Calculated properties

We ran HSE06 on substitutional La on the Ti site in the Ti3AlC(001)/m-HfO2(001)/Ti3AlC(001) metal–insulator–metal stack (electrode surface layer at interface 1, site coordination 4 Al + 1 C + 1 O, 7.5×10¹³/cm²) (remark: one site in one model; run without spin; only its sign was checked against measurements) and found that its ΔΦ_e, positive for increasing effective work function is 0.13 eV.

When the reaction O-H* + Ru(dmpd)2 → O-Ru(dmpd)* + Hdmpd (Ru(dmpd)2 = bis(2,4-dimethylpentadienyl)ruthenium) at a full inhibitor layer of (dimethylamino)trimethylsilane (bound by SiMe3(NMe2) + H* → SiC3H9* + C2H7N; 0.7 per nm²) on methyl-terminated amorphous SiO2 with residual OH (2.8 Si-CH3 and 1.4 OH per nm²), a model of SiOCH (1.45 nm² slab cell, gas phase at 10 Pa) is calculated with transition-state theory on rev-vdW-DF2//r2SCAN+rVV10 (remark: not checked against measurements; one patch of a glass that a learned potential made; the slab may have a lower form; with estimated vibrations), the Arrhenius activation energy at 250 °C, relative to the adsorbed state is 1.58 eV, the log10 of the rate constant from the adsorbed state in s⁻¹ at 250 °C is -1.3, the log10 of the back-reaction rate constant in s⁻¹ at 250 °C is 7.8, the −k_B d ln k_des/d(1/T) of the gaseous product at 250 °C is 0.86 eV, the log10 of the first-order rate constant for desorption of the gaseous product in s⁻¹ at 250 °C is 11.6 and the log10 of the probability of reaction per gas-surface collision at 250 °C is -15.4.

We ran optB88-vdW//r2SCAN+rVV10 on the reaction HfCl4 → HfCl3* + Cl* at a full inhibitor layer of thiophene (bound by thiophene → C4H4S*; 2.7 per nm²) on W (110), bare (1.48 nm² supercell) (remark: not checked against measurements; from a constrained structure, not a true saddle) and found that its energy of the transition state with respect to the separated reactants is -0.44 eV, its activation barrier from the adsorbed state is 0.41 eV and its change in transition-state energy on inhibition, inhibited minus uninhibited, most favourable site on each surface is 2.00 eV.

When Hf0.5Zr0.5O2 (Pca2₁) doped with Ge at 6.25% of the cation sublattice (ε_xx = ε_yy = -2% referred to the polar phase's (111) plane, this phase's own lowest-energy orientation, one SQS realization, Hf15Zr15Ge2O64) is calculated with HSE06 on r2SCAN+rVV10 geometries (remark: not checked against measurements), the film energy relative to the polar orthorhombic phase (Pca2_1) film is 0.0 meV per formula unit.